1. Mg2ZnAs2 (space group P-4m2): PET-OMat-S (machine-learned potential) shear modulus (Hill average) 34.16 GPa, Young's modulus (Hill average) 86.31 GPa, elastic constant C11 122.5 GPa, elastic constant C12 26.07 GPa, elastic constant C13 38.00 GPa, elastic constant C33 98.94 GPa
2. Cu1 Fe2 Ni4 Pt1 (space group P2/m), 1 + 1 superlattice: EAM (force field) shear modulus (Hill average) 61.21 GPa, Young's modulus (Hill average) 163.3 GPa, Poisson's ratio (Hill average) 0.334, longitudinal speed of sound in a polycrystal 4.728 km/s, transverse speed of sound in a polycrystal 2.361 km/s, elastic Debye temperature 350.0 K
3. Cu6GaSn (space group P-6m2), 1 + 1 superlattice: SevenNet-0 (machine-learned potential) shear modulus (Hill average) 22.20 GPa, Young's modulus (Hill average) 62.65 GPa, highest zone-centre vibration of the computed cell 215.5 cm⁻¹
4. ordered Cd0.5Hg0.5S0.5Te0.25Se0.25 (space group Pm), 1 + 1 superlattice: PET-MAD-S 1.6 (machine-learned potential) shear modulus (Hill average) 13.53 GPa, Young's modulus (Hill average) 37.13 GPa, Poisson's ratio (Hill average) 0.372, longitudinal speed of sound in a polycrystal 3.213 km/s, transverse speed of sound in a polycrystal 1.450 km/s, elastic Debye temperature 158.6 K
5. Cu1 Ni1 Ti2 (space group P4/nmm): EAM (force field) shear modulus (Hill average) 36.70 GPa, Young's modulus (Hill average) 99.40 GPa, elastic constant C11 126.3 GPa, elastic constant C12 110.2 GPa, elastic constant C13 104.5 GPa, elastic constant C33 131.4 GPa [experiment: Cu1 Ni1 Ti2 (amorphous): Young's modulus 93 GPa]
6. Be2 Co1 Fe2 Ni1 Si2 (space group P-4m2), 1 + 1 superlattice: SevenNet-0 (machine-learned potential) shear modulus (Hill average) 48.13 GPa, Young's modulus (Hill average) 133.4 GPa
7. Fe2CoAu (space group Pmmm): PET-OMat-S (machine-learned potential) shear modulus (Hill average) 52.17 GPa, Young's modulus (Hill average) 136.5 GPa, highest zone-centre vibration of the computed cell 251.3 cm⁻¹
8. Co1 Mn2 Ni1 Si2 (space group P-6m2), 1 + 1 superlattice: PET-OMat-S (machine-learned potential) shear modulus (Hill average) 80.37 GPa, Young's modulus (Hill average) 210.4 GPa, highest zone-centre vibration of the computed cell 392.5 cm⁻¹
9. Co1 Cu1 Mn2 Sn2 (space group P-6m2): PET-OMat-S (machine-learned potential) shear modulus (Hill average) 14.30 GPa, Young's modulus (Hill average) 40.86 GPa, elastic constant C11 138.7 GPa, elastic constant C12 135.4 GPa, elastic constant C13 40.43 GPa, elastic constant C33 161.3 GPa
10. Co1 Cu1 (space group P4/mmm), 1 + 1 superlattice: EAM (force field) shear modulus (Hill average) 61.83 GPa, Young's modulus (Hill average) 162.6 GPa, Poisson's ratio (Hill average) 0.315, longitudinal speed of sound in a polycrystal 5.075 km/s, transverse speed of sound in a polycrystal 2.636 km/s, elastic Debye temperature 389.9 K
11. Co2 Fe2 Ni1 Pd1 (space group P3m1), 1 + 1 superlattice: PET-OMat-S (machine-learned potential) shear modulus (Hill average) 57.75 GPa, Young's modulus (Hill average) 148.0 GPa, elastic constant C11 222.0 GPa, elastic constant C12 62.10 GPa, elastic constant C13 42.14 GPa, elastic constant C33 281.2 GPa
12. ordered Al0.5Ga0.5As (space group P3m1), 2 + 2 superlattice: DFT (PBEsol) shear modulus (Hill average) 39.36 GPa, Young's modulus (Hill average) 99.79 GPa
13. Co3 Fe2 Ni3 (space group P-4m2): PET-OMat-S (machine-learned potential) shear modulus (Hill average) 87.08 GPa, Young's modulus (Hill average) 224.1 GPa, elastic constant C11 235.8 GPa, elastic constant C12 135.7 GPa, elastic constant C13 149.4 GPa, elastic constant C33 237.7 GPa
14. In3 N1 P1 Sb1 (space group P3m1): PET-OMat-S (machine-learned potential) shear modulus (Hill average) 18.73 GPa, Young's modulus (Hill average) 50.24 GPa, elastic constant C11 73.37 GPa, elastic constant C12 40.40 GPa, elastic constant C13 35.84 GPa, elastic constant C33 109.4 GPa
15. zinc-blende AlP (space group F-43m): DFT (PBEsol) shear modulus (Hill average) 45.75 GPa, Young's modulus (Hill average) 116.8 GPa, elastic constant C11 128.0 GPa, elastic constant C12 66.38 GPa, elastic constant C44 59.66 GPa, Poisson's ratio (Hill average) 0.276
16. Ge1 Hf1 Si1 (space group F222): PET-OMat-S (machine-learned potential) shear modulus (Hill average) 84.55 GPa, Young's modulus (Hill average) 206.6 GPa, highest zone-centre vibration of the computed cell 317.2 cm⁻¹
17. Cu2 Mn1 S2 Se2 Sn1 (space group P-421m), 2 + 2 superlattice: PET-OMat-S (machine-learned potential) shear modulus (Hill average) 21.46 GPa, Young's modulus (Hill average) 57.42 GPa, Poisson's ratio (Hill average) 0.338, longitudinal speed of sound in a polycrystal 4.244 km/s, transverse speed of sound in a polycrystal 2.099 km/s, elastic Debye temperature 249.3 K
18. In2 Mn1 Ni1 (space group P4/mmm): PET-OMat-S (machine-learned potential) shear modulus (Hill average) 34.28 GPa, Young's modulus (Hill average) 89.31 GPa, elastic constant C11 102.9 GPa, elastic constant C12 52.30 GPa, elastic constant C13 67.10 GPa, elastic constant C33 101.7 GPa
19. Au3 Cu1 Sb4 (space group P2/m): PET-OMAD-S (machine-learned potential) shear modulus (Hill average) 20.31 GPa, Young's modulus (Hill average) 56.77 GPa, highest zone-centre vibration of the computed cell 182.6 cm⁻¹, Poisson's ratio (Hill average) 0.398, longitudinal speed of sound in a polycrystal 3.337 km/s, transverse speed of sound in a polycrystal 1.376 km/s
20. Co1 Mo1 Ru2 (space group P-6m2): MACE-MPA-0 (machine-learned potential) shear modulus (Hill average) 106.2 GPa, Young's modulus (Hill average) 283.6 GPa, elastic constant C11 427.4 GPa, elastic constant C12 216.0 GPa, elastic constant C13 199.5 GPa, elastic constant C33 495.2 GPa
21. Au3 Ir4 Pd3 (space group Pmmn), 2 + 2 superlattice: MACE-MPA-0 (machine-learned potential) shear modulus (Hill average) 64.36 GPa, Young's modulus (Hill average) 174.2 GPa
22. BaSrCuO2Br (space group R-3m), 2 + 2 superlattice: MACE-MPA-0+D3(BJ) (machine-learned potential) shear modulus (Hill average) 14.78 GPa, Young's modulus (Hill average) 39.91 GPa, elastic constant C11 65.99 GPa, elastic constant C12 35.16 GPa, elastic constant C13 31.28 GPa, elastic constant C33 70.79 GPa
23. ordered Cd0.75Hg0.25Se0.5Te0.5 (space group P3m1): DFT-LDA (remark: doubtful) shear modulus (Hill average) 12.93 GPa, Young's modulus (Hill average) 35.69 GPa, elastic constant C11 66.20 GPa, elastic constant C12 45.81 GPa, elastic constant C13 34.90 GPa, elastic constant C33 82.21 GPa
24. Co1 Cu1 Ge1 Mn2 Sn1 (space group P3m1), 2 + 2 superlattice: PET-OMat-S (machine-learned potential) shear modulus (Hill average) 28.34 GPa, Young's modulus (Hill average) 77.25 GPa, Poisson's ratio (Hill average) 0.363, longitudinal speed of sound in a polycrystal 3.993 km/s, transverse speed of sound in a polycrystal 1.852 km/s, elastic Debye temperature 256.5 K